Computed values

* proton-transfer transition state of the gas-phase ligand exchange MoI₄ + (CH₃)₂NNH₂ → Mo(CH₃N(CH₃)NH)I3 + HI, on the triplet potential energy surface: ωB97X-D3(BJ) interatomic distance R(Mo-I) of the cleaving bond 4.35 Å, Mayer bond order for the Mo-I bond being cleaved 0.06, interatomic distance R(H-N) of the cleaving bond 1.11 Å, Mayer bond order for the H-N bond being cleaved 0.65, d(Mo–N) of the forming bond 2.08 Å, Mayer bond order between the bond-forming Mo and N atoms 1.14